Simulation summary

crystal & system & theory & remark & result \\
\hline
bare (111)-oriented nickel surface & Mo atom (in Cl4Mo; bonded to 4 Cl, and to 3 Ni of the surface) of the adsorbed product of the step MoCl5 → MoCl4* + Cl*, 1.20 nm⁻² coverage & RPBE ΔSCF on r2SCAN+rVV10 geometries & its lab check passed, but had no case like this; its calibration, in a metal, may not carry over; the product may have lower forms; about the mean of a spin-split line; less sure for a transition metal in a compound & Mo 3d5/2 core-level binding energy relative to E_F (calibrated against one experimental peak) 227.99 eV \\
aminated monoclinic HfO2(001) (bridging NH2: 3.8 nm⁻², bridging OH: 3.8 nm⁻²) & Mo atom (bonded to 2 O and 2 Cl, and to O of the surface) of intact adsorbed MoO2Cl2, 0.95 nm⁻² coverage & r2SCAN ΔSCF on r2SCAN+rVV10 geometries & its lab check passed, but had no case like this; the surface is metastable, as it has a lower form; its calibration, in a metal, may not carry over; less sure, as electrons probably drifted into a level that the hole pulls down; functionals disagree widely; less sure for a transition metal in a compound & Mo 3d5/2 core ionization energy (relative to the vacuum level of the surface with no adsorbate, calibrated using one experimental peak) 236.88 eV \\
bare (110)-oriented molybdenum surface & surface Mo atom (bonded to 10 Mo, and to N of the adsorbate; 0.1 Å above the adsorbate-free surface's top heavy atom) beside intact adsorbed tBuNH2, 0.89 nm⁻² coverage & r2SCAN ΔSCF on r2SCAN+rVV10 geometries & its lab check passed, but had no case like this & Mo 3d5/2 core-level binding energy relative to E_F (calibrated against one experimental peak) 227.84 eV; ΔBE(Mo 3d5/2) vs. the substrate peak -0.06 eV; initial-state contribution to the Mo 3d5/2 core-level shift relative to the substrate peak 0.10 eV; Mo 3d5/2 XPS shift due to final-state effects, measured from the substrate's own peak -0.16 eV \\
bare bixbyite In2O3(111) & Mo atom (in F5Mo; bonded to 5 F, and to O of the surface) of reacted MoF6 (split into F5MoO (with O from the slab, on In) and F (on In)), coverage 0.56 per nm² & HSE06 ΔSCF on r2SCAN+rVV10 geometries & its lab check passed, but had no case like this; its calibration, in a metal, may not carry over; other products may be lower; less sure, as electrons probably drifted into a level that the hole pulls down; functionals disagree widely; less sure for a transition metal in a compound & Mo 3d5/2 core ionization energy (relative to the vacuum level of the surface with no adsorbate, calibrated using one experimental peak) 240.21 eV \\